Calculated properties

Task: estimate the r2SCAN meta-GGA result for BaO (P6₂22, #180).
Answer: volume per atom 22.7 Å³/atom

Experimentally, HfC (B1, Fm-3m) has a cohesive energy of 1510 kJ/mol, or 7.825 eV per atom. Experimentally, HfC (fcc, Fm-3m) has a density of 12.67 g/cm³.
Task: estimate the r2SCAN meta-GGA result for rock-salt HfC (Fm3̄m, #225) (ISPIN = 1).
Answer: D_calc 12.66 g/cc, cohesion energy 8.07 eV/atom and density of states at the Fermi level 0.115 per eV per atom

Q: What does r²SCAN+rVV10 give for LaBiPdS5 (Pca21)?
A: The D_calc is 5.82 g/cc, the energy relative to competing phases is 48 meV/atom and the cohesion energy is 4.36 eV/atom.

Q: What does r2SCAN meta-GGA give for PtAu2ZrO5 (Pm)?
A: The volume per atom is 13.2 Å³/atom.

Q: What does PBEsol+DMFT at 600 K with a fixed double counting, paramagnetic give for HfTiCrMn₃ (R3m, #160) (double counting: fixed, bands: pbesol, kelvin: 600)?
A: The paramagnetic DMFT band gap is 0.0 eV, the mass enhancement m*/m from DFT+DMFT is 1.94, the γ per formula unit (DMFT) is 45.2 mJ/(mol K²), the maximum single-axis long-lived local moment of the paramagnetic phase from DMFT is 0.98 Bohr magnetons and the largest DMFT instantaneous local moment m_inst along the spin quantisation axis is 2.30 Bohr magnetons.

Q: What does r2SCAN meta-GGA give for Y₁₆O₂₃ (P1, #1) (ISPIN = 1)?
A: The D_calc is 4.97 g/cc and the cohesion energy is 7.16 eV/atom.

Task: estimate the r²SCAN+rVV10 result for NiIn₄C₂ (C2/m, #12).
Answer: volume per atom 18.7 Å³/atom

Task: estimate the r2SCAN meta-GGA result for NaLaV₂O₆ (Fm3̄m, #225).
Answer: D_calc 5.46 g/cc, energy relative to competing phases 37 meV/atom, cohesion energy 6.04 eV/atom and density of states at the Fermi level 0.22 per eV per atom